compound, symmetry, system, functional, result
CaRu2O6, P-31m, "(0001) surface, ending in half a plane of Ca over 3 O, from the bulk band edges", r2SCAN, E_vac − E_CBM 5.54 eV
MAX-phase Nb2GaC (10-10), -, "top layer half a layer of C, then Nb2Ga", r2SCAN, outward displacement of the outermost C atoms relative to the slab centre -0.19 Å